Computed values

With r2SCAN+DMFT at 600 K with a fixed double counting, we obtain for SmCoGe (Pnma, #62) (remark: with mostly assumed scattering) a κ_e(600 K) from paramagnetic DMFT of 10.9 W m-1 K-1.
Calculations on Sc2Ti2N3 (C2/m, #12) with r2SCAN+DMFT at 600 K (remark: with mostly assumed scattering) yield a κ_e(600 K) from paramagnetic DMFT of 17.5 W m-1 K-1 and a S²σ (paramagnetic, DMFT, T = 600 K) of 0.0 μW/(cm K²).
With r2SCAN+DMFT at 600 K with a fixed double counting, we obtain for La2MgNi9 (R3m, #160) (remark: with mostly assumed scattering) a κ_e(600 K) from paramagnetic DMFT of 16.9 W m-1 K-1.
With r2SCAN+DMFT at 600 K with a fixed double counting, we obtain for VCo4Be3 (P4/mmm, #123) (remark: with mostly assumed scattering) a κ_e(600 K) from paramagnetic DMFT of 28.9 W m-1 K-1.